Calculated properties

Compound & Space group & Case & Method & Result \\
\hline
SiAl2C & R-3m & - & DFT-LDA & density of states within about 0.2 eV of the Fermi level 0.183 states/eV per atom; mean Fermi velocity 10.78 10⁵ m/s \\
Pd-Cu compound Pd7Cu & #225 & - & r2SCAN meta-GGA & density of states within about 0.2 eV of the Fermi level 1.564 states/eV per atom; shear modulus (Hill average) 47.24 GPa; Young's modulus (Hill average) 130.4 GPa; elastic constant C11 218.2 GPa; elastic constant C12 163.4 GPa; elastic constant C44 68.00 GPa \\
RuCo2CuAl4 & R-3m & - & DFT-LDA & density of states within about 0.2 eV of the Fermi level 0.675 states/eV per atom \\
Pt-Ir-Ni-Al compound PtIrNi2Al4 & #38 & - & r2SCAN meta-GGA & density of states within about 0.2 eV of the Fermi level 0.342 states/eV per atom \\
BaLaRu2O6 & P4/mmm & - & MS2 & density of states within about 0.2 eV of the Fermi level 0.387 states/eV per atom; spin polarisation near the Fermi level -90.44 %; largest spin moment on one atom 1.083 μB \\
Ca-Cu-In-Sn compound CaCu4In2Sn & #166 & cell parameters taken from CaPd4In2Sn & SOGGA & density of states within about 0.2 eV of the Fermi level 0.425 states/eV per atom \\
NbSn2Se5S & #8 & - & rev-vdW-DF2 & density of states within about 0.2 eV of the Fermi level 0.224 states/eV per atom \\
body-centered cubic Ga & #229 & - & DFT-LDA & density of states within about 0.2 eV of the Fermi level 0.398 states/eV per atom; mean Fermi velocity 16.20 10⁵ m/s \\